Mg2GaAlIn2O8 in Cm / MACE-MPA-0 (machine-learned potential) / speed of sound (shear waves, polycrystal): 3.691 km s⁻¹ / elastic-constant Debye temperature TD: 541.9 K
monoclinic Pd3PtO2Cl4 in C2/m, #12 / MACE-MPA-0 (machine-learned potential) / speed of sound (shear waves, polycrystal): 1.420 km s⁻¹ / elastic-constant Debye temperature TD: 168.8 K
monoclinic V4CuAgGa2 in Pm, #6 / DFT-r2SCAN / speed of sound (shear waves, polycrystal): 2.763 km s⁻¹ / elastic-constant Debye temperature TD: 383.1 K
monoclinic Cd8Zn2SeS7Te2 in C2, #5 / SevenNet-0 (machine-learned potential) / speed of sound (shear waves, polycrystal): 1.683 km s⁻¹ / elastic-constant Debye temperature TD: 188.3 K
tetragonal Ti3NbNi4 in I4mm, #107 / PET-OMat-S (machine-learned potential) / speed of sound (shear waves, polycrystal): 2.887 km s⁻¹ / elastic-constant Debye temperature TD: 401.8 K
orthorhombic Ba2Ru2AsP in Imma, #74 / DFT-r2SCAN / speed of sound (shear waves, polycrystal): 1.837 km s⁻¹ / elastic-constant Debye temperature TD: 199.6 K
tetragonal Fe5Si2Ge in I4/mmm, #139 / MACE-MPA-0 (machine-learned potential) / speed of sound (shear waves, polycrystal): 3.747 km s⁻¹ / elastic-constant Debye temperature TD: 558.5 K
La3Ag3Ga6Al2In in F222 / MACE-MPA-0 (machine-learned potential) / speed of sound (shear waves, polycrystal): 2.384 km s⁻¹ / elastic-constant Debye temperature TD: 284.7 K
TaNb3C2 in Pmc21 / DFT-r2SCAN / speed of sound (shear waves, polycrystal): 3.759 km s⁻¹ / elastic-constant Debye temperature TD: 516.5 K
monoclinic HfTiW2As4 in Cm, #8 / PET-OMAD-S (machine-learned potential) / speed of sound (shear waves, polycrystal): 2.729 km s⁻¹ / elastic-constant Debye temperature TD: 351.4 K
monoclinic HfZn3Al2Ga in C2/m, #12 / HSEsol / speed of sound (shear waves, polycrystal): 2.946 km s⁻¹ / elastic-constant Debye temperature TD: 372.9 K
Cu4SiGeTe6 in Cm / DFT-r2SCAN / speed of sound (shear waves, polycrystal): 2.102 km s⁻¹ / elastic-constant Debye temperature TD: 234.7 K
tetragonal RuIrO4 in I41md, #109 / DFT-r2SCAN / speed of sound (shear waves, polycrystal): 3.384 km s⁻¹ / elastic-constant Debye temperature TD: 516.4 K
tetragonal MoFe2Pt3 in P4/mmm, #123 / DFT-PBEsol / speed of sound (shear waves, polycrystal): 2.857 km s⁻¹ / elastic-constant Debye temperature TD: 393.9 K
orthorhombic Ir5RhCo10 in C222, #21 / PET-OMat-S (machine-learned potential) / speed of sound (shear waves, polycrystal): 2.942 km s⁻¹ / elastic-constant Debye temperature TD: 419.5 K
cubic KNaLiRhH6 in F-43m, #216 / DFT (LDA) / speed of sound (shear waves, polycrystal): 3.017 km s⁻¹ / elastic-constant Debye temperature TD: 460.6 K